{"formula": "bcc W(100) with an ordered adlayer of one H atom per primitive surface cell", "case": "primitive surface cell", "xc": "DFT (r2SCAN)", "remark": "the bare face reconstructs in a wider cell; the layer's order was imposed", "mean W-H bond length between added atoms and the substrate [Å]": 1.92}